Calculated properties

revPBE predicts that Cu (Fm-3m) has a density of states within about 0.2 eV of the Fermi level of 0.294 states/eV per atom and a mean Fermi velocity of 11.01 10⁵ m/s. DFT (PBEsol) gives MnTi2SnO6 (R3) (+0.5% biaxial strain in the (0001) plane) (remark: doubtful: the k-points may have missed a band edge, or a crossing of bands) a mean electron mass of 2.67 electron masses. HSEsol predicts that a freestanding sheet of PbBrI has a theoretical smallest direct gap of 3.781 eV. DFT (PBEsol) gives CdMgSe2 (P3m1) a hole mass (harmonic mean over directions) of 0.344 m_e.